Q: What does SCAN give for monoclinic Sn4Au2NiCo (space group No. 12) (-4.5% biaxial strain in (001), no Poisson relaxation)?
A: The calculated band gap is 0.0 eV.

Q: What does DFT-LDA give for orthorhombic Al4GaP5 (space group No. 44)?
A: The calculated band gap is 1.4 eV.

Task: estimate the PBE0@PBE result for monoclinic SnSi2O6 (space group No. 5) (+1.8% [001]/[010] shear strain).
Answer: calculated band gap 6.0 eV

Q: What does r2SCAN+D3(BJ)-ATM give for ScB3N4 (space group Imm2)?
A: The calculated band gap is 0.0 eV.